1. BaTiO3 perovskite, (111) film at 0% biaxial strain, space group Cm, pseudocubic axes a ≤ b ≤ c: r2SCAN+rVV10 (remark: not checked against measurements; functionals give different space groups) unit cell parameter a 3.993 Å, cell parameter along the b axis 4.011 Å, cell parameter along the c axis 4.011 Å, V/Z 64.23 Å³, avg. ∠M–X–M (X = anion linking MX₆ octahedra) 172.3 deg, maximum lattice angle deviation from 90° 0.1 deg
2. wz-Ga0.75Sc0.25N with a cation-site B concentration of 4.17%, relaxed lattice parameters and positions (zero stress), one Ga34Sc12B2N48 SQS, no configurational averaging: r2SCAN+rVV10 (remark: not checked against measurements) a lattice parameter 3.243 Å, unit-cell edge c 5.144 Å